Computed values

[hybrid DFT (HSE06)] orthorhombic AlB₂PAs₂(100) surface (#44), 5.3 Å film: theoretical band gap = 0.19 eV
[hybrid DFT (HSE06)] Co3PtNi2 (P3m1), (11-20) surface, 5.1 Å film: theoretical band gap = 0.00 eV
[HSEsol] orthorhombic WMo₄Ge₁₀(001) surface (#69), 11.7 Å film: theoretical band gap = 0.00 eV
[r2SCAN-L] orthorhombic ScPtGe(001) surface (#62), 14.8 Å film: theoretical band gap = 0.00 eV